r²SCAN gives AgCuGa₂O₄ [P6̄m2, hexagonal] an electron Fröhlich coupling constant of 0.832, an electron polaron binding energy of 55 meV, a polaron-renormalized electron effective mass of 0.55 m₀, a hole Fröhlich parameter αh of 2.82, a hole polaron binding energy of 199 meV and a hole-polaron mass m_pol of 9.2 m₀.
r2SCAN+rVV10 and r2SCAN predicts that Cd₃ZnTe₄ [P4̄3m, cubic] has an electron Fröhlich coupling constant of 0.284, an electron polaron binding energy of 6.1 meV, a polaron-renormalized electron effective mass of 0.10 m₀, a hole Fröhlich parameter αh of 0.694, a hole polaron binding energy of 15 meV and a hole-polaron mass m_pol of 0.72 m₀.
r²SCAN predicts that LaInTeO₆ [P3̄1c, trigonal] has an electron Fröhlich coupling constant of 2.32, an electron polaron binding energy of 134 meV, a polaron-renormalized electron effective mass of 0.79 m₀ and an average LO phonon energy of 56 meV.
r²SCAN predicts that Sr₂YAlS₅ [Cmc2₁, orthorhombic] has an electron Fröhlich coupling constant of 1.93, an electron polaron binding energy of 65 meV, a polaron-renormalized electron effective mass of 0.75 m₀, a hole Fröhlich parameter αh of 2.67, a hole polaron binding energy of 92 meV and a hole-polaron mass m_pol of 2.0 m₀.
r2SCAN+rVV10 and r2SCAN predicts that TlSbP₂S₆ [P2₁, monoclinic] has an electron Fröhlich coupling constant of 2.48, an electron polaron binding energy of 50 meV, a polaron-renormalized electron effective mass of 1.6 m₀ and an average LO phonon energy of 20 meV.
r2SCAN+rVV10 and r2SCAN predicts that Ba₂ZnTe₂F₂ [P4̄m2, tetragonal] has an electron Fröhlich coupling constant of 1.43, an electron polaron binding energy of 38 meV, a polaron-renormalized electron effective mass of 0.38 m₀, a hole Fröhlich parameter αh of 3.16, a hole polaron binding energy of 88 meV and a hole-polaron mass m_pol of 4.2 m₀.
r²SCAN predicts that Ag5(PO4)Se [P4/nmm] has an electron Fröhlich coupling constant of 1.20, an electron polaron binding energy of 29 meV, a polaron-renormalized electron effective mass of 0.35 m₀, a hole Fröhlich parameter αh of 2.13, a hole polaron binding energy of 52 meV and a hole-polaron mass m_pol of 1.1 m₀.
r²SCAN predicts that CaPdPt₂O₆ [Cmmm, orthorhombic] has an electron Fröhlich coupling constant of 1.13, an electron polaron binding energy of 50 meV, a hole Fröhlich parameter αh of 1.08, a hole polaron binding energy of 47 meV, a hole-polaron mass m_pol of 2.3 m₀ and an average LO phonon energy of 44 meV.